First-principles data

1. cubic diamond (carbon), substitutional Li dopant, defect charge +1, total spin 1, approximate point group C3v: r²SCAN on HSE06 geometries (remark: such values missed their lab check; may be spin-contaminated; not corrected for spin contamination) zero-field splitting D (spin-spin part only) 5980 MHz, size of the zero-field splitting E (spin-spin part only) 0.00 MHz
2. H solute at the fcc Cu Σ5 (001) twist grain boundary, solute concentration at the boundary of 1 atom/0.64 nm²: DFT-r2SCAN (remark: only its sign was checked against measurements) Rice-Wang change in the work of separation per solute atom (negative if embrittling) (solute at its most stable site on either fracture surface) -0.48 eV, change in the work of separation per area (solute at its most stable site on either fracture surface) -0.12 J/m²
3. amorphous InGaO_x (In/Ga = 1/1), In atom (neighbours O at 2.07, 2.08, 2.09 and 2.31 Å; H at 1.83 Å; nearest metal In at 3.28 Å; 1.83 Å from the defect) at an O vacancy holding one H (charge -1; as H on metal; the missing O was bonded to 3 In and 1 Ga; nearest metals Ga at 1.7 Å, In at 2.0 Å, In at 2.4 Å, In at 2.7 Å and In at 2.9 Å): r²SCAN ΔSCF (remark: not checked against measurements; a learned potential made the glass; the structure isn't a minimum in HSE06; it may ionize in a larger cell; metals trap two of the electrons, and in HSE06 such forms are almost never as stable as charge +1; without the cell's charged background, about 0.2 eV higher per unit of positive charge) core-level In 3d binding-energy shift (relative to its element's mean in the defect-free film) -0.13 eV
4. otherwise clean AlN(10-10), reaction Ga(CH3)2* + H* → GaCH3* + CH4(g) (elimination from an adsorbed fragment; the group's CH3 leaves with the other site's H) at two bonded surface atoms (Al-H and N-Ga(CH3)2), 1.23 nm² cell: RPBE//r²SCAN+rVV10 (remark: not checked against measurements; the surface rearranged as it relaxed) reaction energy (to the separated products) 0.38 eV, reaction energy (to the adsorbed products, before desorption) 0.48 eV, desorption energy of the gaseous product -0.10 eV
5. interstitially incorporated N2 molecule in amorphous gallium-zinc oxide (Ga:Zn molar ratio of 1:5), located by a void, where at net charge 0 it sits as N2 in molecular form, one N free of metal bonds and the other forming a 2.44 Å Zn–N bond, electron chemical potential at the CBM, referred to gaseous N2: DFT-HSE06 (remark: a learned potential made the glass; not checked against measurements; without dispersion; one site in one model) formation energy (charge 0) 1.50 eV
6. amorphous phase of In-Ga-Zn-O with 4:1:1 cation stoichiometry, In atom (bonded to 5 O; 3.92 Å from the defect) at an O vacancy with one H 4.0 Å away (charge -1; as H on metal; the missing O was bonded to 4 In; the metals nearest to the vacant site are In at 1.7 Å, In at 1.9 Å, In at 2.0 Å, Zn at 3.7 Å and Ga at 3.8 Å): DFT-r2SCAN (remark: such values missed their lab check, which had only other elements; a learned potential made the glass; metals trap two of the electrons, and in HSE06 such forms are almost never as stable as charge +1) quadrupole coupling C_Q of ¹¹⁵In -150 MHz, field-gradient asymmetry η 0.06
7. antimonselite (diantimony triselenide), Cr interstitial: DFT-HSE06 (remark: a lower state may be missing; a charge may not be stable; a further charge may be stable; this method missed its lab check) lowest stable charge -4 e
8. amorphous InZnO_x (In/Zn = 1/5), O atom (bonded to 3 Zn; to 4 Zn without the defect; 2.07 Å from the defect) at interstitial H (charge -1; as a hydroxyl; nearest metals Zn at 2.4 Å, Zn at 2.4 Å, Zn at 2.5 Å, Zn at 2.6 Å and Zn at 2.6 Å): DFT-r2SCAN (remark: such values missed their lab check; a learned potential made the glass; it may ionize in a larger cell; metals trap two of the electrons, and in HSE06 such forms are almost never as stable as charge +1; includes a lasting rearrangement of the glass) quadrupole coupling C_Q of ¹⁷O 3.18 MHz, field-gradient asymmetry η 0.69
9. cleavage of the Al–O bond by aqueous H2PO4⁻ in the Al(OH)2(H2O)-OAl(OH)2(H2O) cluster model of Al2O3, 1 M etchant, 3 extra explicit solvent waters, competing path to the lowest found, bond from metal to incoming group forms first: PBE0-D3(BJ)/SMD//B3LYP-D4 (remark: this method missed its lab check; the metal has fewer neighbors than in many solids, so may react far more easily than its film; the metal may hold too few waters; ωB97M-V's barriers on metals are below measured ones; forms with a further bridge, which can be much lower, were left out) Gibbs energy barrier at 25 °C (largest rise from the reactants or any minimum reached first) 22.5 kJ/mol
10. Al–Cl bond cleavage in Al(CH3CH(CH2)CH3)3Cl* to give Al(CH3CH(CH2)CH3)3* and Cl* on the Al-terminated (100) surface of NiAl: optB88-vdW//rev-vdW-DF2 (remark: this method puts whole depositions too far uphill) reaction energy (each species adsorbed separately) -0.28 eV
11. gaseous MoCl(NH2), name: amidochloromolybdenum: binary-encounter-Bethe (BEB) theory on G0W0 levels//ωB97X-D3(BJ) (remark: not checked against measurements) peak total electron-impact ionization cross section 12.7 Å², electron energy at the peak of the ionization cross section 68 eV
12. (101) surface of α-cristobalite SiO2 with 4.9 Q³ silanols per nm², reaction O-Si(SiCl3)Cl2* + N2H4 → O-Si(SiCl3)Cl(NHNH2)* + HCl (co-reactant's ligand exchange; following O-H* + Si2Cl6 → O-Si(SiCl3)Cl2* + HCl; the grafted Si is bonded to one O of the surface; SiCl3 = trichlorosilyl), lateral cell size 1.63 nm²: HSE06-D3(BJ)//r²SCAN+rVV10 (remark: r2SCAN+rVV10 missed its lab check on barriers; the saddle covers only part of the step) activation barrier (from the adsorbed state) 0.69 eV, transition-state energy (relative to the separated reactants) -0.33 eV, overall barrier (largest rise from any state to a later one, desorption included) 1.08 eV